First-principles data

Formula & Symmetry & System & Functional & Result \\
\hline
Ir2Co8NiPt & C2 & - & MACE-MPA-0 (machine-learned potential) & atomic volume 12 Å3/atom \\
ScAgSe2 & P212121 & (100) surface, 6.0 Å film & DFT-HSE06 & surface energy γ 0.6 J/m² \\